Calculated properties

* Ca3La2Pd4 in P21/c: r2SCAN meta-GGA ΔHf -0.7 eV/atom
* Rb2CdP2S6 in P21/c: r2SCAN+rVV10 volume per atom 26 Å³/atom
* CsTiAt3 in P63/mmc: r2SCAN+rVV10 ΔHf -1.1 eV/atom
* La6Al2O in Fm-3m: r2SCAN meta-GGA average La Bader charge 0.88 e, average Al Bader charge -1.71 e, average O Bader charge -1.46 e